Calculated properties

With DFT-r2SCAN, we obtain for Ca4Ag3Sn (Pmm2) a reflectance at 450 nm of 58 %, a reflectance at 550 nm of 60 %, a reflectance at 633 nm of 62 % and a reflectance at 650 nm of 62 %.
With DFT-r2SCAN, we obtain for Ir8Y3Zr (R3m) a reflectance at 450 nm of 70 %, a reflectance at 550 nm of 64 %, a reflectance at 633 nm of 69 % and a reflectance at 650 nm of 68 %.
With DFT-r2SCAN, we obtain for Mo4O3Zr9 (P6_3/mmc) a reflectance at 450 nm of 55 %, a reflectance at 550 nm of 56 %, a reflectance at 633 nm of 59 % and a reflectance at 650 nm of 59 %.
With DFT-r2SCAN, we obtain for Hf3InN2 (P6_3/mmc) a reflectance at 450 nm of 51 %, a reflectance at 550 nm of 62 %, a reflectance at 633 nm of 62 % and a reflectance at 650 nm of 62 %.
With DFT-r2SCAN, we obtain for GaLa3Pd12 (P4/mmm) a reflectance at 450 nm of 48 %, a reflectance at 550 nm of 51 %, a reflectance at 633 nm of 49 % and a reflectance at 650 nm of 49 %.
Calculations on PdRhV2 (P4/mmm) with DFT-r2SCAN yield a reflectance at 450 nm of 61 %, a reflectance at 550 nm of 61 %, a reflectance at 633 nm of 66 % and a reflectance at 650 nm of 66 %.
Calculations on InIr5Mg6 (Cmmm) with DFT-r2SCAN yield a reflectance at 450 nm of 56 %, a reflectance at 550 nm of 65 %, a reflectance at 633 nm of 66 % and a reflectance at 650 nm of 66 %.
With DFT-r2SCAN, we obtain for Rh3Sc2Si5 (C2/c) a reflectance at 450 nm of 44 %, a reflectance at 550 nm of 46 %, a reflectance at 633 nm of 47 % and a reflectance at 650 nm of 47 %.
Calculations on InPd4Sc3 (R-3m) with DFT-r2SCAN yield a reflectance at 450 nm of 27 %, a reflectance at 550 nm of 35 %, a reflectance at 633 nm of 52 % and a reflectance at 650 nm of 56 %.
Calculations on AgAu7Ga2 (I4/mmm) with DFT-r2SCAN yield a reflectance at 450 nm of 57 %, a reflectance at 550 nm of 84 %, a reflectance at 633 nm of 89 % and a reflectance at 650 nm of 90 %.
Calculations on BIrRu2Y (P4/mmm) with DFT-r2SCAN yield a reflectance at 450 nm of 52 %, a reflectance at 550 nm of 44 %, a reflectance at 633 nm of 39 % and a reflectance at 650 nm of 40 %.
With DFT-r2SCAN, we obtain for Ca2Rh5ZnAs2 (P4/mbm) a reflectance at 450 nm of 45 %, a reflectance at 550 nm of 54 %, a reflectance at 633 nm of 56 % and a reflectance at 650 nm of 57 %.
Calculations on Y4InC2Bi (P-6m2) with DFT-r2SCAN yield a reflectance at 450 nm of 38 %, a reflectance at 550 nm of 48 %, a reflectance at 633 nm of 50 % and a reflectance at 650 nm of 51 %.
With DFT-r2SCAN, we obtain for Pd2Rh7Y3 (R-3m) a reflectance at 450 nm of 58 %, a reflectance at 550 nm of 64 %, a reflectance at 633 nm of 66 % and a reflectance at 650 nm of 66 %.
Calculations on La3OS2 (P-3m1) with DFT-r2SCAN yield a reflectance at 450 nm of 19 %, a reflectance at 550 nm of 42 %, a reflectance at 633 nm of 68 % and a reflectance at 650 nm of 71 %.
With DFT-r2SCAN, we obtain for B4Rh4Y (P4_2/n) a reflectance at 450 nm of 46 %, a reflectance at 550 nm of 49 %, a reflectance at 633 nm of 51 % and a reflectance at 650 nm of 50 %.